Simulation summary

SevenNet-0 (machine-learned potential) gives a Hg-for-Al substitution (HgAl) (site 6 of 6) in Al6CoCu3 [No. 156] (site fraction 1/18) a substitution energy of 0.9 eV.

AM05 predicts that a neutral Ge-on-Mo antisite (GeMo) (site 2 of 3) in GeMo5Nb6 [No. 12] (24-atom supercell, elemental reference states) (remark: doubtful: it includes the strain energy of another functional's geometry) has a formation energy of -0.2 eV.

r²SCAN predicts that Al7CdSr2 [No. 115] has a computed band gap of 0.0 eV.

optB88-vdW gives the CdPb3S4 (100) surface [No. 44] (6.1-Å-thick slab) an ionization potential of 4.9 eV.

PBEsol gives the (11-20) surface of TlCrOsO6 [P312] (7.6 Å film) an ionization potential of 6.0 eV.

r2SCAN-L gives a neutral Zr-on-Al antisite (ZrAl) in AlSb3Zr5 [No. 193] (36-atom supercell, elemental reference states) (remark: doubtful: it includes the strain energy of another functional's geometry) a formation energy of 2.5 eV.

optB88-vdW gives an Al-for-Pt substitution (AlPt) in Ga2MgPt2Zn2 [No. 166] (site fraction 1/8) a density of states within about 0.4 eV of the Fermi level of 0.287 states/eV per atom.

MACE-MPA-0 (machine-learned potential) gives the neutral Ca vacancy (VCa) (next to 5 Al and 2 Si) in Al3Ca4Si [No. 25] (32-atom supercell, elemental reference states) a formation energy of 2.4 eV.

r²SCAN predicts that the beta-BiFeO3 (001) surface (5.4-Å-thick slab) (remark: not the ground state) has a magnetic moment of 1.0 μB/atom.

HSE06 predicts that a neutral Si vacancy in Pd4Ni2Ge2Si [Amm2] (36-atom cell, from the pure elements) (remark: doubtful: it includes the strain energy of another functional's geometry) has a formation energy of 3.8 eV.

LDA predicts that ordered Mg0.2Cd0.6Zn0.2S0.6Se0.4 [No. 8] has an electron effective mass of 0.11 m_e.

MS-B86bl predicts that AlRh5Ta2 [No. 123] (distant dopant pair) (remark: doubtful: it includes the strain energy of another functional's geometry) has an interaction energy of the pair (negative for attraction) of 0.784 eV.

HSE06 predicts that Al6C3N2 [No. 166] has a computed widest gap near the Fermi level of 0.384 eV and a computed gap between filled and empty levels of 0.384 eV.

r²SCAN gives the AlAu6Ba2Mg (10-10) surface [No. 166] (7.9-Å-thick slab) a mean distance to the nearest neighbour of 2.730 Å, a distance between the film's outermost nuclei of 7.208 Å and a shortest distance between two atoms of 2.504 Å.

r²SCAN gives GdInPd [No. 189] a volume of 22 Å³/atom.

HSE06 gives the Al2CaO4 (010) surface [No. 11] (9.4-Å-thick slab) an electron affinity of 1.0 eV.